Calculated properties

α-cristobalite SiO2(101) with 4.9 single silanols per nm², band of the bend of OH bonded to Si (mixed with the Si-O stretch of OH bonded to Si; motion of the slab's own bonds; the lower in wavenumber of 2 such; 4 modes per cell) at the reacting site before the step O-MoOCl3* + NH3 → O-MoOCl2(NH2)* + HCl (earlier: MoOCl4 binds at O-H and loses Cl as HCl), 1.6 nm² cell | r2SCAN+rVV10 (remark: not checked against measurements) | infrared intensity per cell for polarization perpendicular to the surface: 200 km/mol